When Mn(HF₂)₂ in Fddd is calculated with r²SCAN+U+rVV10, the cell volume per atom is 9 Å3/atom.